Simulation summary

Pb5Sn2Te7 (Immm), Immm-ordered, unlike-pair fraction 29% by DFT-r2SCAN => calculated E_gap 0.73 eV
Y2Hf3TiRh6 (I4mm) by DFT-PBEsol => calculated E_gap 0.00 eV